Simulation summary

tetragonal silver tantalate, (101)-oriented surface, 8.0 Å thick film | r2SCAN meta-GGA | electron affinity (EA) 4.0 eV